Computed values

substitutional Al on Si sites at the WSi2(110)/TiN(111) interface (tetragonal WSi2, Ti-terminated TiN), one solute atom per 0.71 nm², matched at 4:9 surface cells, rotated by 0.2°, TiN strained by 1.2% and 0.4% | RPBE (remark: not checked against measurements; an idealized interface, with no sites tried inside the TiN) | minimum segregation energy over all sites, relative to a substitutional site in bulk WSi2 (negative if bound) 0.12 eV
WSi2 (C11b), (114)[1-10] symmetric tilt GB, S on Si site, substituting for Si 1.9 Å from the boundary plane, one solute atom per 0.82 nm² | r²SCAN (remark: not checked against measurements) | segregation energy relative to a substitutional site in bulk WSi2 (negative = favorable segregation) -1.09 eV